| formula | space group | theory | remark | result |
|---|---|---|---|---|
| ScSi2NbO8 | I-4m2 | r2SCAN | - | volumetric mass density 4.280 g/cm³; mean nearest-neighbor separation 1.698 Å; unit-cell parameter a 6.496 Å; unit-cell parameter c 5.921 Å; ⟨d_NN⟩ (Sc site, 8-fold coordination) 2.198 Å |
| InAl3P3Bi | P3m1, trigonal | r2SCAN | - | cell volume per atom 24 Å^3/atom |
| HfZrSe2Te2 | P-3m1, trigonal | optB88-vdW | - | DOS near E_F (about ±0.2 eV) 0.266 states/eV per atom |
| TiCrRu2Ir4 | P4/mmm, tetragonal | revTPSS | doubtful: it includes the strain energy of another functional's geometry | formation energy -0.3 eV per atom |